Computed values

ZnAgLa (P-6m2) was studied in vdW-DF, where its average volume per atom equals 25 Å³/atom.